- Al(iPr-amd)(CH3) adsorbed on Co(0001), iPr-amd: N,N'-diisopropylacetamidinate: rev-vdW-DF2 nearest surface Co distance from adsorbate Al 2.42 angstrom, nearest surface Co distance from adsorbate N 2.23 angstrom, maximum Al–C bond distance in the adsorbate 2.43 angstrom, maximum C-C bond length within the adsorbate 1.53 angstrom, maximum Al–N bond distance in the adsorbate 2.00 angstrom, maximum C–N bond distance in the adsorbate 1.49 angstrom